Computed values

We ran DFT (LDA) on an ultrathin sheet of ordered Hf0.5Ti0.5TaSe4 in #8 (2L) and found that its work function is 5.3 eV.

We ran DFT (r2SCAN) on the (11-20) face of ordered Hf0.5Ti0.5Ni in #166 (6.2 Å slab) and found that its density of states within about 0.2 eV of the Fermi level is 0.978 states/eV per atom.

When BaSrMgAs2 in Cmc21 is calculated with DFT (r2SCAN), the formation energy is -1.3 eV per atom.

We ran hybrid DFT (HSE06) on As substituting for Se (site 1 of 5) in a sheet of Ga8Te3Se5 (10% As) and found that its calculated widest gap near the Fermi level is 1.420 eV, its calculated gap between filled and empty levels is 0.685 eV, its net spin moment of the cell is 1 μB and its largest spin moment on one atom is 0.253 μB.

We ran DFT (r2SCAN) on In substituting for Pd in ZrPdSi in Pnma (1 in 8) and found that its lattice constant a is 6.651 Å, its lattice constant b is 3.926 Å, its lattice constant c is 7.680 Å, its mean distance from the doped site to its 12 nearest neighbours is 2.909 Å and its change in volume per atom is 1.830 %.

We ran r2SCAN+SOC on the (100) face of Hf2RuSi2 in #127 (9.4 Å slab) and found that its work function is 4.2 eV.

When Ta substituting for Nb in Nb2Co2GaSb in I-42d (1 in 8) is calculated with hybrid DFT (HSE06), the calculated widest gap near the Fermi level is 1.274 eV and the calculated gap between filled and empty levels is 1.274 eV.

When a zirconium-for-magnesium substitution (site 1 of 2) in Mg2SiO4 in #164 (1 out of 8) is calculated with DFT-PBEsol (remark: doubtful: the moment doesn't fit the electron count, so bands are partly filled on this k-mesh), the net spin moment of the cell is 1.498 μB and the largest spin moment on one atom is 0.990 μB.

We ran hybrid DFT (HSE06) on the (110) face of ordered FrBr0.4I0.6 in #12 (15.2 Å slab) and found that its electron affinity is 1.6 eV.

When an ultrathin sheet of Sc2PTe2 in #166 (3L) is calculated with r2SCAN+D3(BJ), the cleavage energy is 0.4 J/m².

When the (010) face of NbPtGe in #62 (3.9 Å slab) is calculated with DFT (r2SCAN), the surface energy is 1.8 J/m².

When the (100) surface of Ba2Sr2P2O in I4/mmm (4.8 Å film) is calculated with hybrid DFT (HSE06) (remark: doubtful: it includes the strain energy of another functional's geometry), the surface energy is 0.6 J/m².

When the (001) face of RhAu8 in #139 (8.1 Å slab) is calculated with N12, the work function is 4.9 eV.

When a silver-for-thallium substitution in Li5Tl2 in #166 (1 out of 8) is calculated with DFT-PBEsol, the density of states within about 0.4 eV of the Fermi level is 0.347 states/eV per atom.

We ran BEEF-vdW on TiWCo4Ru2Al4 in #25 (remark: doubtful: it includes the strain energy of another functional's geometry) and found that its energy of mixing from TiWRu6Al4 and TiWCo6Al4 in the Pmmm structure is 2.264 meV/atom.

When the (100) face of TiNi3Al4 in #139 (5.8 Å slab) is calculated with DFT (r2SCAN), the density of states within about 0.2 eV of the Fermi level is 0.657 states/eV per atom, the spin polarisation near the Fermi level is -0.41 % and the largest spin moment on one atom is 1.349 μB.

We ran DFT (r2SCAN) on the (110) surface of HfTiMoNi in P4mm (4.5 Å film) and found that its mean distance to the nearest neighbour is 2.450 Å, its distance between the film's outermost nuclei is 2.315 Å and its shortest distance between two atoms is 2.398 Å.

We ran hybrid DFT (HSE06) on SrNi4In2 in #140 (remark: doubtful: it includes the strain energy of another functional's geometry) and found that its formation energy is -0.2 eV per atom.

When a slab model of the (001) surface of Pd2Au5Ag2 (~8 Å thick, indexed on the ordered crystal's axes, outermost Au replaced by Hg) is calculated with rev-vdW-DF2, the calculated band gap is 0.0 eV.

When Fe5CoPt4 in #47 is calculated with DFT (r2SCAN), the formation energy is -0.3 eV per atom.

We ran rVV10 on an ultrathin sheet of SnZnTe2 in #186 (1 layer thick) and found that its calculated band gap is 1.0 eV.

We ran hybrid DFT (HSE06) on the (311) surface of CaF2 in Fm-3m (4.9 Å film) and found that its electron affinity is 1.1 eV.

We ran r2SCAN+rVV10 on neutral interstitial oxygen in YGaI4 in #12 (calculated in a cell of 36 atoms) and found that its largest shift of a host atom is 2.310 Å.

When the (100) face of Na2Fe2OSe2 in #139 (8.0 Å slab) is calculated with PET-OMat-S (machine-learned potential), the surface energy is 0.6 J/m².